| crystal | system | method | remark | free energy of reaction ΔG_r (T = 25 °C) [kJ/mol] |
|---|---|---|---|---|
| aqueous-phase reaction between SiHF(SiH3)2 and H2O2 forming H2O and SiF(OH)(SiH3)2 | undissociated molecules at 1 mol/L in pure water, no explicit solvent | PBE0-D3(BJ)/SMD//B3LYP-D4 | checked against only a few measurements | -425.4 |
| aqueous reaction H2O + [B(OH)3(OSiH3)]⁻ → [B(OH)4]⁻ + SiH3(OH) | undissociated molecules at 1 mol/L in pure water, no explicit solvent | PBE0-D3(BJ)/SMD//B3LYP-D4 | checked against only a few measurements | 5.8 |